At the PBEsol level, SnSc2CaO6 (#146) shows an average electron effective mass of 0.57 m₀.
According to LDA, Ca3At2I4 (P-1) (remark: doubtful) has an average electron effective mass of 0.61 m₀.
At the TM level, MgAl2Se4 (I-42m) shows an average electron effective mass of 0.21 m₀.
At the r2SCAN level, ThNa2P2 (#164) shows an average electron effective mass of 0.66 m₀.
According to PBEsol, TlLiS (#156) has an average electron effective mass of 0.45 m₀.
At the HSE06 level, CaAgGaTe3 (Cm) shows an average electron effective mass of 0.19 m₀.
According to N12, ordered ZnSe0.5S0.25Te0.25 (#8) has an average electron effective mass of 0.13 m₀.
At the HSE06 level, LiIrO2 (R-3m) shows an average electron effective mass of 0.95 m₀.
According to WC, MgNa2H4 (#139) (remark: doubtful) has an average electron effective mass of 0.58 m₀.
At the PBEsol level, AlBeSiPN2 (#9) shows an average electron effective mass of 0.55 m₀.
According to rev-vdW-DF2, In2GaNaCl6 (#148) has an average electron effective mass of 0.73 m₀.
According to r2SCAN+SOC, Ca2SeF2 (#139) (remark: doubtful) has an average electron effective mass of 0.59 m₀.
At the r2SCAN+rVV10 level, ordered Ba2Si0.25Ge0.75O4 (#6) shows an average electron effective mass of 0.44 m₀.
According to PBEsol, LiGaS2 (P-4m2) has an average electron effective mass of 0.24 m₀.
According to rev-vdW-DF2, B2NP (#115) (+2.4% biaxial (001) strain at constant perpendicular cell length) has an average electron effective mass of 0.32 m₀.
At the SCAN+rVV10 level, LiTiNO (Pmmn) (remark: doubtful: the cell isn't fully relaxed) shows an average electron effective mass of 0.88 m₀.